Calculated properties

rhombohedral Fe₃Mn [R3̄m]
functional: PET-OMat-S (machine-learned potential)
volume per atom: 11.2 Å^3/atom